With r2SCAN, we obtain for the (100) surface of ScTiFe4Ge2 (space group P4/mmm) a γ_surf of 1.71 J m-2.
With r2SCAN, we obtain for the (01-12) surface of Mg3 Se2 Te1 (space group P-3m1) a γ_surf of 0.31 J m-2.
Calculations on the (001) surface of As1 N1 Sr3 (space group Pnma) with r2SCAN (remark: perhaps lowered by a distortion) yield a γ_surf of 0.68 J m-2.
With r2SCAN, we obtain for the (0001) surface of C4 Cs1 In1 (space group P6/mmm) a γ_surf of 0.19 J m-2.
Calculations on the (100) surface of Cu1 Pt6 Te1 (space group Fm-3m) with r2SCAN+rVV10 yield a γ_surf of 1.18 J m-2.
Calculations on the (01-11) surface of La4 O4 S1 Te1 (space group P-3m1) with r2SCAN yield a γ_surf of 0.67 J m-2.
Calculations on the (001) surface of La2BN3 (space group P21/c) with r2SCAN (remark: perhaps lowered by a distortion) yield a γ_surf of 0.90 J m-2.
Calculations on the (10-10) surface of Ge1 Si3 (space group P-3m1) with r2SCAN yield a γ_surf of 1.22 J m-2.
Calculations on the (001) surface of vanadium dioxide fluoride (space group P21/c) with r2SCAN+U+rVV10 yield a γ_surf of 0.28 J m-2.
Calculations on the (201) surface of BaRhPdInPb (space group P4/nmm) with r2SCAN yield a γ_surf of 0.81 J m-2.
With r2SCAN, we obtain for the (11-20) surface of Hf1 Mo1 Ti1 (space group P3m1) a γ_surf of 2.16 J m-2.
Calculations on the (02-21) surface of In2 Te1 (space group P-3m1) with r2SCAN+rVV10 yield a γ_surf of 0.40 J m-2.
With r2SCAN, we obtain for the (010) surface of Fe9 Mn3 Si4 (space group Amm2) a γ_surf of 1.92 J m-2.
Calculations on the (21-30) surface of Ni2 Y1 Zn3 (space group P6/mmm) (spin-paired calculation) with r2SCAN yield a γ_surf of 1.57 J m-2.
Calculations on the (0001) surface of trisodium orthoborate (space group P63/m) with r2SCAN yield a γ_surf of 0.38 J m-2.
With r2SCAN, we obtain for the (10-10) surface of Al3 Lu1 Ni2 (space group P6/mmm) (spin-paired calculation) a γ_surf of 1.63 J m-2.